| Crystal | Space group | System | Functional | Formation energy [eV] |
|---|---|---|---|---|
| TaVSi | P-62m | neutral V-on-Si antisite (9-fold site), 27-atom cell, from the pure elements | MACE-MPA-0 (machine-learned potential) | 2.96 |